DFT results

[DFT (LDA)] RhRu in P4/mmm (remark: doubtful): energy of mixing from Rh and Ru in the Fm-3m structure = 3.466 meV/atom